DFT results

Experiment gives TiBaO3 (P4mm) an electron mass of 6.5 m_e. According to WC, orthorhombic TiBaO$_{3}$ has an electron effective mass of 0.78 m_0.